Computed values

ordered Cd₀.₇₅Mg₀.₂₅S₀.₅Se₀.₅ (P3m1) / DFT (PBEsol) / electron band mass: 0.12 m0
ZnCd5S2Te4 (P3m1) / r2SCAN meta-GGA / electron band mass: 0.12 m0
NaCdPTe₄ (I-4) / mBJ / electron band mass: 1.79 m0
AlNbO₄ (F-43m) / TASK / electron band mass: 2.87 m0
ordered In₀.₄Ga₀.₂Al₀.₄N (I-4m2) / r2SCAN meta-GGA / electron band mass: 0.17 m0
Ac₃LuO₄Se₂ (Cm) / r2SCAN meta-GGA / electron band mass: 0.44 m0
ordered Ga₀.₂₅Al₀.₇₅P₀.₂₅Sb₀.₇₅ (Pm) / DFT-LDA / electron band mass: 0.17 m0
ordered AlP₀.₇₅As₀.₂₅ (P-4m2) / DFT (PBEsol) / electron band mass: 0.30 m0
In2ZrF6 (P-3m1) / rVV10 / electron band mass: 0.59 m0
LaAuSe₂ (Pnnm) / r2SCAN meta-GGA / electron band mass: 0.40 m0
LaPbSbO₆ (P312) / LMBJ / electron band mass: 0.93 m0
ordered K₀.₇₅Rb₀.₂₅Br (Cmmm) / r2SCAN meta-GGA / electron band mass: 0.39 m0
BeInAlTe₃Se (P1) / r2SCAN meta-GGA / electron band mass: 0.20 m0
YCd₂PO₆ (R-3) / r2SCAN meta-GGA / electron band mass: 0.34 m0
double perovskite CaHe₂ZrF₆ / DFT (PBEsol) (remark: doubtful) / electron band mass: 2.78 m0
Sb3AlSe2S2Te2 (Cm) / rVV10 (remark: doubtful) / electron band mass: 0.21 m0
Sc₄La₃BiO₁₂ (P1) / DFT (PBEsol) / electron band mass: 0.86 m0
ordered Rb₀.₅K₀.₅CaSb (P4mm) / TASK / electron band mass: 0.85 m0
Ba₃S₂Se (P-3m1) / r2SCAN meta-GGA / electron band mass: 0.44 m0
Li₄CuNCl₂ (Immm) / r2SCAN meta-GGA (remark: doubtful) / electron band mass: 0.46 m0
ordered Mg₀.₂₅Cd₀.₅Zn₀.₂₅S (Pm) / DFT-LDA / electron band mass: 0.16 m0
Ga₄Al₂As₅Sb (P3m1) / HSE06 hybrid DFT / electron band mass: 0.14 m0
Zn₇S₄Se₃ (R3m) / AK13 / electron band mass: 0.27 m0
Ba₂Sr₂O₃ (Cmm2) / DFT (PBEsol) (remark: doubtful: the gap is so narrow that the bands may be inverted) / electron band mass: 0.26 m0
Cs2Rb2OIBr (I4mm) / DFT (PBEsol) / electron band mass: 0.35 m0
KGaSe₂ (I-42d) / TASK / electron band mass: 0.70 m0
CaMgGe (P4/nmm) / r2SCAN meta-GGA (remark: doubtful) / electron band mass: 0.27 m0
Ca3BPO3 (P63/mmc) / mBJ (remark: doubtful) / electron band mass: 1.24 m0
Ag₂CdTiS₂Se₂ (Fmm2) / DFT-LDA / electron band mass: 0.86 m0
ordered Al₀.₂₅Ga₀.₇₅OF (P3m1) / r²SCAN+D3(BJ) / electron band mass: 0.36 m0
YLuNi₂Sb₂ (P-4m2), superlattice, 1/1 stacking / LDA (VWN) (remark: doubtful: the gap is so narrow that the bands may be inverted) / electron band mass: 0.70 m0
SrInO₆I (P312) / r2SCAN meta-GGA / electron band mass: 0.48 m0